We ran r2SCAN+rVV10 on a surface F atom (bonded to 2 Hf; 3.3 Å below the adsorbate-free surface's top heavy atom) beside adsorbed atomic O on fluorinated (-111) surface of monoclinic HfO2 with 18.3 F atoms per nm² (adsorbed at a surface density of 0.76 × 10¹⁴ per cm²) (remark: the surface is metastable, as it has a lower form; a bond of the surface opens) and found that its shortest F–Hf bond length is 2.06 Å and its maximum F–Hf bond length is 2.12 Å.